Simulation summary

double perovskite Ca2ScSbO6, silicon replacing antimony (Si_{Sb}) by r²SCAN with HSE06 band edges (remark: further charges may be stable) => (0/-) thermodynamic transition level above the valence band edge 1.60 eV, (0/-) thermodynamic transition level below the conduction band edge 4.18 eV
GaVO4 [Cmcm], (011) surface, ending in 3 O over O, from the bulk band edges by HSE06 => ionization potential 9.5 eV